formula  case  method  remark  ΔE_seg (bulk Cu substitutional reference, negative = exothermic segregation) [eV]
Ru impurity at the Σ5 (210)[001] symmetric tilt grain boundary in face-centered cubic Cu  substituting for Cu 1.7 Å from the boundary plane, one solute atom per 0.86 nm²  DFT-r2SCAN  this method missed its lab check  -0.01